KB5C (P4mm) / DFT (r2SCAN) / volume per atom 10.0 Å^3/atom
Ag3 Ba1 P3 Sr2 (P6_322) / DFT (r2SCAN) / mass density 5.53 g/cm3 / formation energy with respect to competing phases 11 meV/atom / E_coh 3.59 eV per atom